Calculated properties

[DFT (r2SCAN)] FeNi2Rh (001) [P4/mmm], FeRh termination above 2 Ni and, on the other side, 2 Ni termination above FeRh: average surface formation energy = 2.52 J/m², average isotropic surface stress (positive = tensile) = 2.0 N/m
[DFT (r2SCAN)] HfRhGa (10-10) [P-62m], half a layer of Ga termination above Rh and, on the other side, half a layer of Ga termination above HfRhGa: average surface formation energy = 2.05 J/m², average isotropic surface stress (positive = tensile) = 1.2 N/m
[DFT (r2SCAN)] Zn2GeAs3 (13-1) [Cc], half a layer of As termination above Zn2Ge: average surface formation energy = 0.61 J/m², average isotropic surface stress (positive = tensile) = -0.4 N/m
[r2SCAN+rVV10] Ca10Bi4O3 (001) [I4/mmm], CaBi termination above Ca2O and, on the other side, O termination above 2 Ca: average surface formation energy = 0.48 J/m², average isotropic surface stress (positive = tensile) = 0.9 N/m
[r2SCAN+U] CaCoTe2O8 (111) [Cmmm], half a layer of CoO2 termination above O: average surface formation energy = 0.96 J/m², position of filled surface states above the valence band edge = 0.61 eV, average isotropic surface stress (positive = tensile) = 0.1 N/m
[DFT (r2SCAN)] PbGe(PO4)2 (20-1) [C2/c], half a layer of PbO2 termination above 2 O: average surface formation energy = 0.71 J/m², position of filled surface states above the valence band edge = 0.73 eV, E_CBM − ESS (lowest unoccupied surface state) = 0.68 eV, average isotropic surface stress (positive = tensile) = 1.6 N/m
[DFT (r2SCAN)] Co3InN [Pm-3m], (100) surface, ending in CoIn over Co2N and, on the other side, ending in Co2N over CoIn: average surface formation energy = 1.35 J/m², average isotropic surface stress (positive = tensile) = 3.8 N/m
[DFT (r2SCAN)] ZrNi4As2 (110) [P42/mnm], half a layer of Ni termination above Ni2As and, on the other side, half a layer of Ni termination above Zr2As2: average surface formation energy = 1.62 J/m², average isotropic surface stress (positive = tensile) = 2.5 N/m